Calculated properties

## initially bare CoSi2(111), ending in a Si-Co-Si trilayer, after adsorbing 16.4 Cl per nm², 1.10 nm² cell
r²SCAN+rVV10 results
remark: a rebuilt layer, which a real surface needn't reach; from a provisional projection; r2SCAN+rVV10's magnetism here may be an artefact
pre-modification mean ICOHP of the back bonds to Si that survive, at surface Co that becomes bonded to 1 added Cl: -1.98 eV
avg. ICOHP (Co–Si back bonds, intact), after modification, surface Co bound to 1 added Cl: -1.99 eV